[r²SCAN + defect scattering theory] tetragonal Al3Ti intermetallic (space group I4/mmm, tetragonal), native titanium interstitial (Ti(i)), D022 structure (remark: not checked against measurements; a host atom left its site as it relaxed): isotropic average of the dilute-limit defect resistivity per at.% = 32.9 μΩ cm per at.%, residual resistivity increase per at.% of defects along [100], dilute limit = 32.4 μΩ cm per at.%, residual resistivity increase per at.% of defects along [001], dilute limit = 34.0 μΩ cm per at.%
[LAK + defect scattering theory] cubic RuAl intermetallic (space group Pm-3m, cubic), substitutional rhodium on the ruthenium site (RhRu) (remark: not checked against measurements): Δρ_0/c in the dilute limit = 0.731 μΩ cm per at.%
[RPBE + defect scattering theory] cubic Al2Lu intermetallic (space group Fd-3m, cubic), aluminum-on-lutetium antisite defect (AlLu) (remark: not checked against measurements): Δρ_0/c in the dilute limit = 20.1 μΩ cm per at.%
[RPBE + defect scattering theory] orthorhombic RhSi (rhodium silicide) (space group Pnma, orthorhombic), substitutional aluminum on the rhodium site (AlRh) (remark: not checked against measurements; only the initial slope, as a whole at.% may add far less; may not be converged with the cell's size): isotropic average of the dilute-limit defect resistivity per at.% = 179 μΩ cm per at.%
[PBEsol + defect scattering theory] tetragonal Al4Ca intermetallic (space group I4/mmm, tetragonal), off-center substitutional C at the Al site, the 4e Al site (remark: not checked against measurements; a host atom left its site as it relaxed; may depend on the cell's size): isotropic average of the dilute-limit defect resistivity per at.% = 52.8 μΩ cm per at.%
[RPBE + defect scattering theory] orthorhombic Rh2Si (rhodium silicide) (space group Pnma, orthorhombic), off-center substitutional C at the Si site (remark: not checked against measurements): isotropic average of the dilute-limit defect resistivity per at.% = 37.0 μΩ cm per at.%
[LAK + defect scattering theory] cubic Ta (space group Im-3m, cubic), carbon at an interstitial site (C(i)): Δρ_0/c in the dilute limit = 5.81 μΩ cm per at.%
[LAK + defect scattering theory] hexagonal VSi2 (vanadium silicide) (space group P6222, hexagonal), nitrogen at an interstitial site (N(i)) (remark: not checked against measurements; only the initial slope, as a whole at.% may add far less): isotropic average of the dilute-limit defect resistivity per at.% = 58.5 μΩ cm per at.%